Computed values

According to DFT-r2SCAN, Fe4Ni7Rh in P-1 has a net spin moment of 1.5 μB per atom.

According to r²SCAN+U, CoF2 in Pnma has a net spin moment of 0.0 μB per atom.

According to r²SCAN+U+rVV10, Tl2AgMnBr6 in R-3 has a net spin moment of 0.4 μB per atom.

According to r²SCAN+U+rVV10, CuFe2I6Br2 in P-1 has a net spin moment of 0.0 μB per atom.